First-principles data

| Crystal | Functional | Hirshfeld partial charge on Rh in the reaction product [e] |
|---|---|---|
| gas-phase oxidative addition RhCp(CO) + HF → RhHCpF(CO) | ωB97X-D3(BJ) | 0.38 |